DFT results

Task: estimate the r2SCAN meta-GGA result for In2O3 (Ia-3) with Ce on 6.25% of the In sites (1.9×10²¹ cm⁻³) (periodic array of neutral dopants, site beside 6 O, at the undoped r2SCAN lattice, site symmetry 2, no spin-orbit coupling) (remark: not checked against measurements; another form is close in energy, and other methods may prefer it; dopant states pin the Fermi level, so the carrier count is an estimate).
Answer: mean energy of the lowest majority-spin Ce f level in the conduction band (above the valence band edge) 2.94 eV, bottom of the lowest majority-spin Ce f level in the conduction band (above the valence band edge) 2.92 eV, top of the lowest majority-spin Ce f level in the conduction band (above the valence band edge) 2.95 eV, filling of the lowest majority-spin Ce f level in the conduction band 66 % and share on Ce of the lowest majority-spin Ce f level in the conduction band 97 %